First-principles data

Q: What does harmonic transition-state theory on RPBE//rev-vdW-DF2 give for the reaction Mo((CH3)3CN)* → Mo* + (CH3)3CN* on Mo(110) precovered with 10.7 O per nm² (slab cell with a surface area of 1.12 nm²) (remark: the layer has a lower arrangement that the search missed; the layer rearranges into a higher form than its reference, and a lower one may exist; no saddle, and the path may rise further)?
A: The log10(k_rev/s⁻¹) at 300 °C, per site at unit coverages is 3.3.

Task: estimate the r²SCAN+rVV10 result for pentakis(dimethylamido)tantalum adsorbed on a full inhibitor layer of (dimethylamino)trimethylsilane (bound by SiMe3(NMe2) + H* → SiC3H9* + C2H7N; 2.8 per nm²), less one molecule per cell, on amorphous SiO2 with 4.1 OH/nm² (in-plane cell area 1.45 nm²) (remark: not checked against measurements; one patch of a glass that a learned potential made; the slab has a lower form).
Answer: energy of molecular adsorption, with negative values meaning bound -0.70 eV

Task: estimate the hybrid DFT (HSE06) result for Ga(Cu) in cuprite Cu2O (remark: spin-orbit coupling matters here, and is left out).
Answer: (0/+1) donor level above the valence band 0.76 eV and (0/+1) donor level below the conduction band 1.27 eV

Q: What does PBE0-D3(BJ)//ωB97X-D3(BJ) give for the gas-phase dissociative electron attachment e⁻ + Ta(NtBu)F → TaF + NtBu⁻ (remark: not checked against measurements)?
A: The thermodynamic threshold (T = 0 K) is 5.72 eV.

Q: What does RPBE + transition-state theory with r²SCAN vibrations give for Rh2 Si1 (space group Pnma, orthorhombic) (0.2 at.% Si-rich) (remark: the same calculation in r2SCAN missed its lab check on diffusion in compounds; a lower path may exist)?
A: The activation energy for net-transport (not tracer) diffusion of Rh along the a axis at 300 °C is 1.44 eV, the lg D of Rh parallel to a at 100 °C, mass-transport diffusivity rather than tracer diffusivity, D in cm² s⁻¹ is -24.2, the lg D of Rh parallel to a at 300 °C, mass-transport diffusivity rather than tracer diffusivity, D in cm² s⁻¹ is -17.4 and the lg D of Rh parallel to a at 400 °C, mass-transport diffusivity rather than tracer diffusivity, D in cm² s⁻¹ is -15.5.

Task: estimate the r²SCAN+rVV10//rev-vdW-DF2 result for the reaction CHC* → CH* + C* on Si-terminated HfSi(210) (axes b < c < a) (remark: not checked against measurements; the surface itself rearranges).
Answer: reaction energy at infinite separation of the adsorbed species 0.58 eV

Q: What does HSE06-D3//r²SCAN+rVV10 give for CHF3 adsorbate on a bare β-Ga2O3(010) slab (adsorbed without dissociation, 0.73/nm²) (remark: not checked against measurements; the surface is metastable, as it has a lower form)?
A: The adsorption energy E_ads (negative = exothermic) is -0.52 eV.

Q: What does RPA@PBEsol//r²SCAN+rVV10 give for InMe3 adsorbed on a free monolayer of MoS2 (adsorbed without dissociation, 0.72/nm²) (remark: not checked against measurements)?
A: The adsorption energy E_ads (negative = exothermic) is -0.46 eV.

Q: What does DFT (r2SCAN) give for the F_O defect in melt-quenched amorphous InGaZnO4 (quench rate: 270 K/ps) (host O site with Ga/Zn/Zn/In neighbours originally at 1.90/1.98/2.05/2.19 Å, EF at CB minimum, w.r.t. ½F2 and ½O2) (remark: a learned potential made the glass; not checked against measurements; one site in one model; in a larger cell the conduction band may take its electrons; includes a lasting rearrangement of the glass)?
A: The formation energy at charge -1 is 0.68 eV.

Task: estimate the DFT (r2SCAN) result for P42/nmc-phase HfO2 (tetragonal) (epitaxial constraint: polar phase (001), biaxial strain -1%, orientation chosen by lowest energy for this phase) (remark: the same calculation in r2SCAN+rVV10 missed its lab check).
Answer: mean static relative permittivity at constant strain 77.9, out-of-plane static permittivity at fixed strain, fourfold axis in plane 120.2, smallest principal static relative permittivity, strain-clamped 16.6, median principal value of the static relative permittivity tensor, constant strain 96.8 and highest principal static k value at fixed strain 120.2

Q: What does DFT (r2SCAN) give for a Zn atom (bonded to 5 O; 3.27 Å from the defect) at an O vacancy holding one H (charge -1; as H on metal; the missing O was bonded to 2 Ga and 1 Zn; nearest metals In at 1.8 Å, Zn at 2.1 Å, Ga at 2.7 Å, In at 3.0 Å and Ga at 3.1 Å) in amorphous 1:1:2 indium-gallium-zinc oxide (remark: such values missed their lab check; a learned potential made the glass; it may ionize in a larger cell; metals trap two of the electrons, and in HSE06 such forms are almost never as stable as charge +1)?
A: The C_Q(⁶⁷Zn) is -22.5 MHz and the electric-field-gradient (EFG) asymmetry η is 0.40.

Q: What does hybrid DFT (HSE06) give for Zn(In) in c-In2O3 (charge 0, spin 1/2, on the In site with 6 O at a mean 2.19 Å, about C2 symmetry, nucleus: In with 6 O at 2.12 to 2.24 Å, 4.93 Å from the atom with the most spin, mean of 2 alike) (remark: a lower, rearranged state exists)?
A: The ¹¹⁵In nuclear quadrupole coupling constant is -121 MHz, the EFG asymmetry (Vxx − Vyy)/Vzz is 0.66, the Voronoi spin population of the atom is 0.000 electrons, the PAW-sphere s spin population of the atom is -0.001 electrons and the d-projected spin magnetization within the atom's PAW sphere is 0.001 electrons.